HfPtO4 (Cmmm, #65), initialized in the P2/m phase by SevenNet-0+D3(BJ) (machine-learned potential) → energy relative to the I41md structure 9.71 meV/atom